Compound, Symmetry, Case, Functional, Result
Sr2CaP4, "Fdd2, No. 43", -, DFT-HSE06, theoretical minimum vertical gap between the valence and conduction bands 1.63 eV; theoretical electronic band gap E_g with SOC included 1.53 eV
2H-molybdenum(IV) telluride, "P6_3/mmc, No. 194", -, optB86b-vdW, total magnetic moment per atom 0.00 Bohr magnetons per atom
AgCuIn2S4, "I-4, No. 82", -, "the study of doping limits (r2SCAN, against HSE06's band edges)", "upper limit of the Fermi level under n-type doping, measured down from the CBM -0.13 eV; E_F − E_V at the p-type doping limit 0.08 eV"
Nb3Ru5B2, "P4/mbm, No. 127", (3 1 1) surface, DFT-r2SCAN, surface energy γ 2.96 J/m²